Relaxed structures from a DFT study of the aqueous cleavage of the Si-O bond of Si(NH2)(OH)2-OSiH3 (a cluster model of silicon oxynitride) by HF with H3PO4; 3 further explicit waters, its parts already together

They can include metastable forms and fragments. Learned potentials proposed many of the starting structures.

The reactants' complex (1 F, 17 H, 1 N, 10 O, 1 P and 2 Si atoms, singlet), relaxed in B3LYP-D4 in a continuum of water:
32
pbc="F F F"
N -0.033 -1.397 0.257
Si -0.616 -0.421 1.681
O -2.097 -0.929 2.049
O -0.61 1.115 1.182
O 0.403 -0.76 2.871
Si 1.83 -0.563 3.688
F 1.224 1.96 -0.263
O -2.685 1.802 -0.51
P -3.036 0.344 -1.073
O -4.14 0.671 -2.176
O -3.693 -0.495 -0.019
O -1.791 -0.248 -1.703
O 0.268 1.096 -2.363
O 2.564 -0.319 -0.193
O 2.047 -0.72 -2.845
H -0.088 -2.411 0.412
H 0.962 -1.166 0.034
H -2.796 -0.801 1.339
H 0.168 1.501 0.64
H 2.347 0.803 3.446
H 1.559 -0.767 5.127
H 2.798 -1.569 3.197
H 0.652 1.511 -1.491
H -1.955 1.751 0.156
H -3.8 1.117 -2.971
H -0.609 -1.169 -0.582
H 0.95 0.393 -2.649
H -0.593 0.589 -2.112
H 3.324 -0.401 0.403
H 2.25 0.617 -0.136
H 2.443 -0.685 -1.942
H 2.754 -0.451 -3.453

The products' complex (1 F, 17 H, 1 N, 10 O, 1 P and 2 Si atoms, singlet), relaxed in B3LYP-D4 in a continuum of water:
32
pbc="F F F"
N -2.224 0.19 -2.357
Si -1.885 -1.133 -1.183
O -2.228 -0.509 0.25
O -0.407 -1.68 -1.433
O 1.555 -1.06 0.188
Si 2.697 -2.189 0.633
F -2.922 -2.27 -1.617
O 0.567 0.349 2.091
P 0.203 1.819 1.962
O -0.025 2.586 3.217
O -1.103 1.922 1.015
O 1.324 2.582 1.124
O 1.937 1.313 -1.173
O -0.591 2.28 -1.769
O -1.388 -1.443 2.457
H -1.58 1.031 -2.179
H -3.191 0.542 -2.299
H -1.956 -0.977 1.128
H 0.354 -1.435 -0.823
H 3.881 -1.514 1.218
H 2.129 -3.133 1.626
H 3.074 -2.91 -0.602
H -1.521 1.058 0.785
H 1.153 -0.488 0.933
H -2.076 -0.097 -3.334
H 1.59 2.141 0.269
H 1.93 0.385 -0.848
H 2.805 1.458 -1.579
H -0.812 2.399 -0.823
H 0.334 1.946 -1.737
H -0.606 -0.827 2.456
H -1.018 -2.338 2.402

An intermediate (1 F, 17 H, 1 N, 10 O, 1 P and 2 Si atoms, singlet), relaxed in B3LYP-D4 in a continuum of water:
32
pbc="F F F"
N 2.523 0.775 -0.432
Si 0.581 0.659 -0.378
O 0.533 0.776 -2.106
O 0.826 0.548 1.478
O -1.146 0.508 -0.155
Si -2.363 1.584 -0.401
F 0.521 2.341 -0.165
O 0.675 -3.4 0.573
P 0.038 -2.413 -0.34
O -0.094 -3.026 -1.783
O 0.817 -1.084 -0.467
O -1.417 -2.024 0.152
O 1.542 -1.725 2.592
O -0.907 1.695 3.102
O -0.712 -1.151 -3.456
H 2.89 0.325 -1.276
H 2.839 1.749 -0.452
H 0.373 1.671 -2.433
H 1.07 -0.336 1.9
H -3.63 0.813 -0.432
H -2.202 2.309 -1.686
H -2.441 2.58 0.699
H -1.453 2.372 2.669
H 1.263 -2.439 1.968
H 2.984 0.331 0.368
H -1.528 -1.022 0.087
H 0.15 1.001 2.064
H 1.057 -1.897 3.413
H -0.291 -0.375 -2.985
H -0.455 2.165 3.822
H -0.378 -2.339 -2.486
H -1.665 -0.969 -3.454

An intermediate (1 F, 17 H, 1 N, 10 O, 1 P and 2 Si atoms, singlet), relaxed in B3LYP-D4 in a continuum of water:
32
pbc="F F F"
N -3.011 -1.954 -1.725
Si -1.35 -0.987 -1.463
O -1.839 0.009 -2.7
O -1.795 -0.737 0.1
O -0.515 -2.363 -1.833
Si 0.973 -3.038 -1.651
F 0.155 -0.055 -1.277
O 1.407 -1.602 2.538
P 1.335 -0.065 2.084
O 2.013 -0.012 0.638
O -0.121 0.345 1.941
O 2.185 0.703 3.041
O -0.35 2.819 1.403
O 0.138 2.722 -1.128
O 1.786 3.383 2.72
H -3.835 -1.367 -1.56
H -3.085 -2.753 -1.089
H -1.225 0.717 -2.942
H -1.15 -0.32 0.722
H 0.908 -4.415 -2.194
H 1.337 -3.092 -0.213
H 2.006 -2.269 -2.386
H 1.362 -0.055 -0.102
H 0.93 -2.216 1.952
H -3.097 -2.324 -2.676
H 2.011 2.438 2.928
H -0.349 1.809 1.632
H -0.138 2.858 0.402
H 1.006 3.082 -1.371
H 0.209 1.756 -1.275
H 0.471 3.171 1.91
H 1.627 3.811 3.576

An intermediate (1 F, 17 H, 1 N, 10 O, 1 P and 2 Si atoms, singlet), relaxed in B3LYP-D4 in a continuum of water:
32
pbc="F F F"
N 0.358 1.33 -1.355
Si 0.378 2.315 0.226
O -0.523 3.707 0.302
O 1.323 1.721 1.471
O -0.976 1.36 0.77
Si -2.299 1.827 1.646
F 1.729 3.153 -0.426
O 0.93 -2.284 1.712
P 0.315 -2.021 0.3
O -0.065 -3.455 -0.172
O 1.22 -1.269 -0.627
O -1.056 -1.263 0.495
O 0.909 -0.25 3.248
O -0.617 -3.749 -2.651
O 1.054 -1.735 -3.336
H -0.59 1.215 -1.731
H 0.944 1.733 -2.093
H -0.056 4.52 0.059
H 2.244 2.023 1.468
H -3.271 2.578 0.816
H -1.91 2.649 2.818
H -2.945 0.581 2.124
H -0.049 -3.036 -3.049
H 0.922 -1.474 2.352
H 0.712 0.363 -1.17
H -0.993 -0.262 0.596
H 1.003 0.518 2.625
H 0.04 -0.144 3.666
H 1.91 -2.034 -3.678
H -1.531 -3.502 -2.861
H -0.319 -3.569 -1.164
H 1.208 -1.543 -2.38

An intermediate (1 F, 17 H, 1 N, 10 O, 1 P and 2 Si atoms, singlet), relaxed in B3LYP-D4 in a continuum of water:
32
pbc="F F F"
N -0.22 -2.428 -0.211
Si 1.392 -1.53 -0.191
O 2.472 -1.741 -1.413
O 1.477 -0.39 0.986
O 0.572 -0.307 -1.391
Si 1.258 0.316 -2.82
F 2.039 -2.717 0.795
O -0.09 -0.886 3.142
P -1.542 -0.332 2.735
O -1.875 -0.84 1.342
O -2.489 -0.662 3.836
O -1.379 1.26 2.679
O 0.571 2.12 1.031
O -1.743 0.519 -0.87
O -0.906 3.144 -0.974
H -0.138 -3.383 0.155
H -0.907 -1.917 0.411
H 3.198 -2.363 -1.254
H 1.175 0.543 0.832
H 2.558 0.937 -2.508
H 0.282 1.339 -3.253
H 1.372 -0.741 -3.841
H -1.911 0.078 0.022
H 0.586 -0.745 2.43
H -0.654 -2.489 -1.139
H -1.55 3.789 -0.644
H 0.115 2.599 0.288
H 1.189 2.751 1.43
H -2.4 0.155 -1.484
H -0.4 0.042 -1.183
H -1.387 2.286 -1.001
H -0.666 1.591 2.064

The reactants' complex (1 F, 17 H, 1 N, 10 O, 1 P and 2 Si atoms, singlet), relaxed in B3LYP-D4 in a continuum of water:
32
pbc="F F F"
N 1.569 -0.047 -0.25
Si 0.472 -1.285 -1.005
O -0.94 -1.159 -0.236
O 0.459 -0.984 -2.584
O 1.153 -2.704 -0.693
Si 1.203 -4.14 0.129
F -2.793 0.336 -1.018
O -0.744 4.376 0.357
P -0.826 2.811 0.082
O 0.393 2.432 -0.697
O -2.174 2.576 -0.621
O -0.919 2.101 1.478
O -0.86 -1.661 2.498
O 0.045 1.525 -3.263
O 0.819 0.44 2.446
H 1.552 -0.069 0.789
H 2.546 -0.131 -0.554
H 0.175 1.971 -2.391
H 0.295 -0.045 -2.91
H 1.881 -5.129 -0.737
H 1.965 -3.947 1.383
H -0.177 -4.582 0.434
H -2.48 1.505 -0.813
H -1.504 4.753 0.834
H 1.241 0.924 -0.482
H -1.691 -0.557 -0.559
H -0.157 1.529 1.829
H -1.044 -1.537 1.54
H -1.706 -1.507 2.944
H 0.737 1.882 -3.841
H 1.278 0.663 3.27
H 0.23 -0.339 2.641
